Calculated properties

compound & system & theory & remark & result \\
\hline
initially clean Ag(111) after adsorption of 20.8 O atoms per nm² & 0.86 nm² cell & r2SCAN+rVV10 & a rebuilt layer, which a real surface needn't reach; the slab may be too thin & pre-modification mean Bader charge, lifted surface Ag bonded to 2 added O 0.00 e; post-modification mean Bader charge, lifted surface Ag bonded to 2 added O 0.51 e; pre-modification mean bond distance of intact back bonds to Ag for lifted surface Ag coordinated by 2 added O 2.881 Å; post-modification mean bond distance of intact back bonds to Ag for lifted surface Ag coordinated by 2 added O 3.076 Å \\
interstitial H in amorphous In-Si oxide (In:Si = 14:1) & 152-atom sample no. 5 & DD-PBE0 + transition-state theory with r2SCAN prefactors & a learned potential made the glass; the activation energy is too high, to judge by measurements on In-Ga-Zn oxides & activation energy for defect diffusion (charge +1, 100–400 °C) 1.31 eV; log10 of the diffusion pre-exponential factor D0 in cm²/s, charge state +1, 100 to 400 °C -1.7 \\
clean (0001) surface of ruthenium & Pt atom (bonded to 4 C, and to 3 Ru of the surface) of intact adsorbed Pt(MeCp)Me3, coverage 0.99 per nm² & RPBE ΔSCF on r2SCAN+rVV10 geometries & its lab check passed, but had no case like this; partly dissociated, with a bond stretched by over 18%; its calibration, in a metal, may not carry over; at best metastable, as a reacted form is lower; less sure for a transition metal in a compound & EB(Pt 4f7/2) (EF = 0, calibrated to one experimental line) 72.19 eV \\
gas-phase dissociation BMe3(thf) → BMe2(thf) + CH3 & thf: tetrahydrofuran & r2SCAN-D4//ωB97X-D3(BJ) & not checked against measurements & D_0 3.85 eV \\